| compound | symmetry | theory | remark | K/G | compressional wave velocity [km/s] | shear-wave speed cs [km/s] | mean sound speed [km/s] | Debye temperature θD [K] | κph,min [W m-1 K-1] |
|---|---|---|---|---|---|---|---|---|---|
| Ti5GaAs2 | I4/mcm | r2SCAN meta-GGA | metallic, and in good metals electrons carry most of the heat | 1.89 | 6.34 | 3.53 | 3.93 | 468 | 1.2 |
| Bi2O2(TeO3) | Aem2 | r2SCAN+rVV10 | - | 1.77 | 3.46 | 1.96 | 2.18 | 256 | 0.64 |